At the r2SCAN+rVV10 level, luzonite-type In₀.₂₅Ga₀.₇₅As shows an In 5s PDOS per atom integrated over occupied states of 1.0, an occupied In 5s band center relative to the valence band maximum of -5.98 eV, an In 5p PDOS per atom integrated over occupied states of 1.7, a Ga 4s PDOS per atom integrated over occupied states of 1.1, an occupied Ga 4s band center relative to the valence band maximum of -7.00 eV and a Ga 4p PDOS per atom integrated over occupied states of 1.8.